{"compound": "Hf2Zr2C", "space_group": "No. 99", "system": "superlattice, 2/2 stacking", "method": "vdW-DF-cx", "density of states within about 0.4 eV of the Fermi energy [states/eV per atom]": 1.127}
{"compound": "MoPt2", "space_group": "No. 139", "method": "r2SCAN+SOC", "density of states within about 0.4 eV of the Fermi energy [states/eV per atom]": 0.668}
{"compound": "TaCuNiPd", "space_group": "P21/m", "system": "1 + 1 superlattice", "method": "MS-PBEl", "density of states within about 0.4 eV of the Fermi energy [states/eV per atom]": 0.561}
{"compound": "δ-WC", "method": "r2SCAN", "density of states within about 0.4 eV of the Fermi energy [states/eV per atom]": 0.142}
{"compound": "BaPtInGe2", "space_group": "I4mm", "method": "PBEsol", "density of states within about 0.4 eV of the Fermi energy [states/eV per atom]": 0.346, "G_VRH [GPa]": 37.59, "aggregate Young's modulus Y (VRH) [GPa]": 97.30, "elastic modulus C11 [GPa]": 141.7, "elastic modulus C12 [GPa]": 43.32, "elastic modulus C13 [GPa]": 52.80}
{"compound": "AuNiO2", "space_group": "No. 166", "method": "optB88-vdW", "density of states within about 0.4 eV of the Fermi energy [states/eV per atom]": 0.534, "near-EF spin polarization [%]": 57.15, "maximum local spin moment [Bohr magnetons]": 0.761}
{"compound": "Nb2Cr3Co", "space_group": "R-3m", "method": "PBEsol", "density of states within about 0.4 eV of the Fermi energy [states/eV per atom]": 1.352}
{"compound": "TiAg3", "space_group": "No. 59", "method": "MS0", "density of states within about 0.4 eV of the Fermi energy [states/eV per atom]": 0.655}
{"compound": "Sr2AlInBi4", "space_group": "No. 123", "system": "superlattice, 1/1 stacking", "method": "mTASK", "remark": "doubtful: the k-mesh, or the interpolation on it, may be too coarse", "density of states within about 0.4 eV of the Fermi energy [states/eV per atom]": 0.424}
{"compound": "VPdIr2Pt2", "space_group": "Cm", "system": "2 + 2 superlattice", "method": "HISS+SOC", "density of states within about 0.4 eV of the Fermi energy [states/eV per atom]": 0.680}
{"compound": "Ti2FeIr", "space_group": "No. 225", "method": "r2SCAN", "density of states within about 0.4 eV of the Fermi energy [states/eV per atom]": 0.501, "near-EF spin polarization [%]": 43.68, "maximum local spin moment [Bohr magnetons]": 1.782}
{"compound": "HfScGa4", "space_group": "Pmmm", "system": "1 + 1 superlattice", "method": "TM", "density of states within about 0.4 eV of the Fermi energy [states/eV per atom]": 0.312}
{"compound": "Ta2Rh2Cu2Ni3Pt3", "space_group": "R3m", "system": "1 + 1 superlattice", "method": "PBEsol", "density of states within about 0.4 eV of the Fermi energy [states/eV per atom]": 0.997}
{"compound": "Ti2Fe4AlGa", "space_group": "No. 123", "system": "superlattice, 1/1 stacking", "method": "PBEsol", "density of states within about 0.4 eV of the Fermi energy [states/eV per atom]": 1.109, "near-EF spin polarization [%]": -32.45, "maximum local spin moment [Bohr magnetons]": 0.355}
{"compound": "ZrPdPtSiGe", "space_group": "No. 21", "system": "superlattice, 2/2 stacking", "method": "PBEsol", "density of states within about 0.4 eV of the Fermi energy [states/eV per atom]": 0.544}
{"compound": "Fe3AlSi2", "space_group": "No. 123", "method": "MS2", "density of states within about 0.4 eV of the Fermi energy [states/eV per atom]": 0.514}
{"compound": "ordered ZrTe0.5Se0.5", "space_group": "No. 26", "method": "LAK", "density of states within about 0.4 eV of the Fermi energy [states/eV per atom]": 0.378}
{"compound": "FeCo2Ni2", "space_group": "No. 83", "system": "superlattice, 1/1 stacking", "method": "PBEsol", "density of states within about 0.4 eV of the Fermi energy [states/eV per atom]": 1.064, "near-EF spin polarization [%]": -55.30, "maximum local spin moment [Bohr magnetons]": 2.654}
{"compound": "Ag2SnAsP", "space_group": "P2/c", "system": "2 + 2 superlattice", "method": "PBEsol", "remark": "doubtful: the k-mesh, or the interpolation on it, may be too coarse", "density of states within about 0.4 eV of the Fermi energy [states/eV per atom]": 0.392}
{"compound": "AgCu", "space_group": "No. 65", "method": "PBEsol+SOC", "density of states within about 0.4 eV of the Fermi energy [states/eV per atom]": 0.286}
{"compound": "NbMoW6", "space_group": "Pmmm", "system": "1 + 1 superlattice", "method": "rev-vdW-DF2", "density of states within about 0.4 eV of the Fermi energy [states/eV per atom]": 0.470}
{"compound": "BaSrAu2P2", "space_group": "No. 25", "system": "superlattice, 2/2 stacking", "method": "PBEsol", "density of states within about 0.4 eV of the Fermi energy [states/eV per atom]": 0.259}
{"compound": "Zr4FeCo", "space_group": "No. 97", "method": "LDA (VWN)", "density of states within about 0.4 eV of the Fermi energy [states/eV per atom]": 1.091}
{"compound": "Y2Pt4PbGe", "space_group": "No. 187", "system": "superlattice, 2/2 stacking", "method": "optB88-vdW", "density of states within about 0.4 eV of the Fermi energy [states/eV per atom]": 0.468}